First-principles data

Calculations on diethylzinc adsorbed on a full inhibitor layer of (dimethylamino)trimethylsilane (bound by SiMe3(NMe2) + H* → SiC3H9* + C2H7N; 2.8 per nm²) on amorphous SiO2 with 4.1×10¹⁴ OH/cm² (1.45 nm² of surface per supercell) with r2SCAN+rVV10 (remark: not checked against measurements; one patch of a glass that a learned potential made; the slab has a lower form) yield an adsorption energy for molecular (undissociated) adsorption, negative if favorable of -0.58 eV.

Calculations on methoxo(methyl)bis(methylcyclopentadienyl)hafnium adsorbed on a full inhibitor layer of acetic acid (bound by AcOH + NH2* → C2H3O2* + NH3; 4.3 per nm²), less one molecule per cell, on a-Si3N4 slab terminated by NH2 (4.3 nm⁻²) and NH (4.3 nm⁻²) (1.16 nm² of surface per supercell) with ωB97M-V//r2SCAN+rVV10 (remark: not checked against measurements; one patch of a glass that a learned potential made; the slab has a lower form) yield an adsorption energy for molecular (undissociated) adsorption, negative if favorable of -1.22 eV.